Computed values

atomic I adsorbed on Si-terminated MnP-type RhSi(011) (axes b < a < c) precovered with 4.4 CH2CHCH2 per nm², 1.58 nm² cell by rev-vdW-DF2 (remark: this method missed its lab check on clean surfaces) -> adsorption energy E_ads (negative = bound) -2.06 eV, change in adsorption energy relative to the clean surface (positive = weaker binding) 0.51 eV
Si3H8 on Si-terminated NiSi2(111) with 5.2 preadsorbed CH2CHCH2 per nm², supercell area of 1.15 nm² by rev-vdW-DF2 (remark: this method missed its lab check on clean surfaces; the surface itself rearranges; the layer has a lower arrangement that the search missed; the search may have missed a lower arrangement of the layer) -> adsorption energy E_ads (negative = bound) -0.51 eV, change in adsorption energy relative to the clean surface (positive = weaker binding) 0.02 eV
CuCl adsorbed on Al-terminated θ-CuAl2(001) precovered with 6.2 C2H5 per nm², 1.46 nm² cell by rev-vdW-DF2 (remark: this method missed its lab check on clean surfaces; the surface itself rearranges; the layer has a lower arrangement that the search missed) -> adsorption energy E_ads (negative = bound) -2.57 eV
Ni(100) with adsorbed MoO2Cl2 and no other surface species or termination layer, adsorbed without dissociation, 1.04/nm² by rev-vdW-DF2 (remark: the same calculation in r2SCAN+rVV10 missed its lab check; at best metastable, as a reacted form is lower in r2SCAN+rVV10) -> adsorption energy (negative if bound) -2.27 eV
MoF6 on F/Mo(321) at an F precoverage of 10.8 atoms/nm², supercell area of 1.11 nm² by rev-vdW-DF2 (remark: this method missed its lab check on clean surfaces; it may split as it lands) -> adsorption energy E_ads (negative = bound) -0.78 eV
CF2 adsorbed on single-layer MoSe2 without a substrate, adsorbed without dissociation, 0.66/nm² by ωB97M-V//r2SCAN+rVV10 (remark: not checked against measurements) -> adsorption energy (negative if bound) -0.15 eV
adsorbed CH3CCH on Rh(100) by RPBE//rev-vdW-DF2 (remark: the same calculation in rev-vdW-DF2 missed its lab check) -> adsorption energy E_ads (negative = bound) -2.31 eV, formation energy relative to CH4(g) and H2(g) 2.66 eV
CO/fluorinated rutile-GeO2(110) (F_t 5.6 nm⁻², F_br 5.6 nm⁻²), adsorbed without dissociation, 0.93/nm² by HSE06-D3//r2SCAN+rVV10 (remark: not checked against measurements; depends on the slab's thickness) -> adsorption energy (negative if bound) -0.17 eV
HN(CH3)2/RuAl(110) with mixed Al/Ru termination by r2SCAN+rVV10//rev-vdW-DF2 (remark: the same calculation in rev-vdW-DF2 missed its lab check; the slab's lower magnetic state isn't used) -> adsorption energy E_ads (negative = bound) -1.41 eV, formation energy taking CH4(g), NH3(g) and H2(g) as reference states 0.70 eV
N2 adsorbed on Ir(111) precovered with 1.9 (EtCp) per nm², 1.61 nm² cell by rev-vdW-DF2 (remark: this method missed its lab check on clean surfaces) -> adsorption energy E_ads (negative = bound) -0.51 eV
atomic N adsorbed on GaN(10-10), with one OH on each top Ga and one H on each top N, coverage 1.01 per nm² by rev-vdW-DF2//r2SCAN+rVV10 (remark: not checked against measurements; at best metastable, as a reacted form is lower in r2SCAN+rVV10; a bond of the surface opens) -> adsorption energy (negative if bound) -1.41 eV, adsorption energy relative to ½ N2 3.75 eV
O2 adsorbed at a fluorinated α-Al2O3(1-102) surface carrying 8.2 singly coordinated and 8.2 bridging F atoms per nm², adsorbed without dissociation, 0.82/nm² by HSE06-D3//r2SCAN+rVV10 (remark: not checked against measurements; the surface is metastable, as it has a lower form) -> adsorption energy (negative if bound) -0.09 eV
octafluorocyclobutane adsorbed on amorphous HfO2 with 6.7 F per nm², coverage 0.84 per nm², intact by RPBE-D3//r2SCAN+rVV10 (remark: not checked against measurements; one small patch, and a learned potential made the glass; the surface is metastable, as it has a lower form) -> adsorption energy (negative if bound) -0.31 eV
dicobalt hexacarbonyl tert-butylacetylene adsorbed on Si(111), with one Cl on each top Si atom, adsorbed without dissociation, 0.87/nm² by HSE06-D3//r2SCAN+rVV10 (remark: not checked against measurements) -> adsorption energy (negative if bound) -0.77 eV
adsorbed N atom on the bare (100) surface of TiC, coverage of 0.82 nm⁻² by RPBE (remark: the same calculation in r2SCAN+rVV10 missed its lab check; a bond of the surface opens) -> adsorption energy (negative if bound) -5.15 eV, adsorption energy relative to ½ N2 -0.09 eV
atomic Cl adsorbed on Si-terminated tetragonal WSi2(112) precovered with 12.1 O per nm², 1.24 nm² cell by rev-vdW-DF2 (remark: this method missed its lab check on clean surfaces; the surface itself rearranges; the layer rearranges into a higher form than its reference, and a lower one may exist; may include a further rebuilding of the surface) -> adsorption energy E_ads (negative = bound) -3.47 eV, change in adsorption energy relative to the clean surface (positive = weaker binding) 0.35 eV
CO2 on Si-terminated Mo3Si(110) with 3.0 preadsorbed CO per nm², supercell area of 1.35 nm² by RPBE//rev-vdW-DF2 (remark: the same calculation in rev-vdW-DF2 missed its lab check on clean surfaces) -> adsorption energy E_ads (negative = bound) 0.35 eV, change in adsorption energy relative to the clean surface (positive = weaker binding) -0.07 eV
SiH3(NMe2) adsorbed on diamond(111), with one H on each top C atom, adsorbed without dissociation, 1.14/nm² by ωB97M-V//r2SCAN+rVV10 (remark: not checked against measurements) -> adsorption energy (negative if bound) -0.51 eV
CoCp2 adsorbed on bare InP(110), adsorbed without dissociation, 0.68/nm² by rev-vdW-DF2//r2SCAN+rVV10 (remark: the same calculation in r2SCAN+rVV10 missed its lab check) -> adsorption energy (negative if bound) -0.96 eV
NO adsorbed on Ru(0001) precovered with 2.5 acac per nm², 1.59 nm² cell, acac: acetylacetonate by RPBE//rev-vdW-DF2 (remark: the same calculation in rev-vdW-DF2 missed its lab check on clean surfaces) -> adsorption energy E_ads (negative = bound) -1.90 eV
SiHMe3 adsorbed on fluorinated anatase TiO2(101), with 5.2 terminal F and 5.2 bridging F per nm², adsorbed without dissociation, 0.86/nm² by RPBE-D3//r2SCAN+rVV10 (remark: not checked against measurements; at best metastable, as a reacted form is lower in r2SCAN+rVV10) -> adsorption energy (negative if bound) -0.40 eV
Cu(hfac)(vtms) adsorbed on Al/Cu-terminated η2-CuAl(001) (axes b < c < a), hfac: hexafluoroacetylacetonate, vtms: vinyltrimethylsilane, SiC5H12 by RPBE//rev-vdW-DF2 (remark: the same calculation in rev-vdW-DF2 missed its lab check) -> adsorption energy E_ads (negative = bound) -1.26 eV, formation energy referenced to solid Cu and gaseous CH4, SiH4, H2O, HF and H2 13.87 eV
surface-bound AlH2(acac) on Pt(111), acac: acetylacetonate by RPBE//rev-vdW-DF2 (remark: the same calculation in rev-vdW-DF2 missed its lab check) -> adsorption energy E_ads (negative = bound) 1.30 eV, reaction energy to form it from solid aluminum and gaseous CH4, H2O and H2 6.49 eV
SiH3Cl adsorbed on Co-precovered (5.4 nm⁻²) Si-terminated CoSi2(111), supercell area of 1.12 nm² by optB88-vdW//rev-vdW-DF2 (remark: the same calculation in rev-vdW-DF2 missed its lab check on clean surfaces; an adsorbed state may be short-lived; it may split as it lands) -> adsorption energy E_ads (negative = bound) -2.20 eV